GePbS₂ in P2₁/m
functional: r2SCAN+rVV10
rigidity modulus: 20 GPa
tensile modulus: 50 GPa

Fe₄H₄Li₁₂O₃₂P₇Ta in P1
functional: r2SCAN+U
rigidity modulus: 39 GPa
tensile modulus: 99 GPa

Ti₂Ge (titanium germanide) in P6̄2m
functional: r2SCAN
rigidity modulus: 80 GPa
tensile modulus: 203 GPa

tetragonal tungsten bronze Ba₃O₁₅Ta₅
functional: r2SCAN
rigidity modulus: 108 GPa
tensile modulus: 273 GPa

LiTa2N3 in Immm
functional: r2SCAN
rigidity modulus: 185 GPa
tensile modulus: 452 GPa

La6Sn3N2 in I4/mmm
functional: r2SCAN
rigidity modulus: 29 GPa
tensile modulus: 74 GPa

rhombohedral AlBiO₃ in R3c
functional: r2SCAN
rigidity modulus: 72 GPa
tensile modulus: 183 GPa

CrSe2 in P-3m1
functional: r2SCAN+U+rVV10
rigidity modulus: 20 GPa
tensile modulus: 52 GPa